First-principles data

According to HSE06, ErYMgS4 (Imma) (remark: 4f levels left out) has a computed electronic band gap of 2.78 eV.